Calculated properties

Calculations on the P_In–P_In pair in ZB indium monophosphide (charge -1, spin 1/2, about C1 symmetry, nucleus: In with 4 P at 2.56 to 2.57 Å, 4.45 Å from the atom with the most spin) with r2SCAN on HSE06 geometries (remark: this charge is never the stable one) yield an atomic spin population (Voronoi partitioning) of 0.028 electrons. With PBEsol on HSE06 geometries, we obtain for Y on Al's site next to a vacancy of Al in wurtzite AlN (P63mc) (charge -1, spin 1, about Cs symmetry, nucleus: Al with 4 N at 1.86 to 1.90 Å, 1.86 Å from the atom with the most spin, mean of 2 alike) an atomic spin population (Voronoi partitioning) of 0.002 electrons. Calculations on the Hf_Zr–Nb_Zr pair in monoclinic zirconium(IV) oxide (charge -1, spin 1, about C1 symmetry, nucleus: Zr with 7 O at 2.07 to 2.26 Å, 3.43 Å from the atom with the most spin) with PBEsol on HSE06 geometries yield an atomic spin population (Voronoi partitioning) of 0.021 electrons. With DD-PBE0 on HSE06 geometries, we obtain for the La_Hf–Sc_Hf pair in monoclinic hafnium(IV) oxide (charge -1, spin 1/2, about C1 symmetry, nucleus: Sc with 7 O at 2.03 to 2.63 Å, part of the defect, 2.04 Å from the atom with the most spin) (remark: this charge is never the stable one) an atomic spin population (Voronoi partitioning) of -0.011 electrons. Calculations on a Be_In center in bixbyite diindium trioxide (charge +1, spin 1, on the In site with 6 O at a mean 2.19 Å, about C1 symmetry, nucleus: In with 6 O at 2.14 to 2.32 Å, 2.24 Å from the atom with the most spin) with DD-PBE0 on HSE06 geometries (remark: a lower, rearranged state exists) yield an atomic spin population (Voronoi partitioning) of -0.005 electrons. With r2SCAN on HSE06 geometries, we obtain for Pt on Hf's site in HfZrO4 (Pc) (polar orthorhombic phase, Hf and Zr in alternate (001) planes, charge +1, spin 1/2, about C1 symmetry, nucleus: Hf with 7 O at 2.01 to 2.43 Å, 2.43 Å from the atom with the most spin) an atomic spin population (Voronoi partitioning) of -0.004 electrons. With HSE06 hybrid DFT, we obtain for the Hf_Al–N_O pair in alpha-aluminum(III) oxide (R-3c, rhombohedral) (charge +1, spin 1/2, about C1 symmetry, nucleus: Hf with 5 O at 1.97 to 2.14 Å and 1 N at 2.16 Å, part of the defect, 2.16 Å from the atom with the most spin) an atomic spin population (Voronoi partitioning) of 0.015 electrons, a l = 0 projected spin population in the atom's PAW sphere of 0.001 electrons, a p-projected spin magnetization within the atom's PAW sphere of 0.005 electrons and a d-orbital spin population in the atom's PAW sphere of 0.004 electrons. With HSE06 hybrid DFT, we obtain for Ag on Si's site in zinc-blende SiGe (F-43m) (an ordered alloy, charge -1, spin 1, about C3v symmetry, nucleus: Ge with 4 Si at 2.39 to 2.40 Å, 6.12 Å from the atom with the most spin, mean of 3 alike) (remark: the ground state is unsure) an atomic spin population (Voronoi partitioning) of 0.020 electrons, a l = 0 projected spin population in the atom's PAW sphere of 0.002 electrons, a p-projected spin magnetization within the atom's PAW sphere of 0.011 electrons and a d-orbital spin population in the atom's PAW sphere of 0.001 electrons.